| Crystal | System | Theory | Remark | Core-level Hf 4f7/2 binding energy (from the vacuum level of the adsorbate-free surface, calibrated to one measured line) [eV] |
|---|---|---|---|---|
| F-terminated m-HfO₂(1̄11) (18.3 F nm⁻²) | surface Hf atom (bonded to 3 O and 4 F, and to O of the adsorbate; 2.1 Å below the adsorbate-free surface's top heavy atom) beside intact adsorbed H2O, adsorbed at an areal density of 0.76/nm² | HSE06 ΔSCF on r²SCAN+rVV10 geometries | its lab check passed, but had no case like this; the surface is metastable, as it has a lower form; its calibration, in a metal, may not carry over; a bond of the surface opens; less sure for a transition metal in a compound | 25.02 |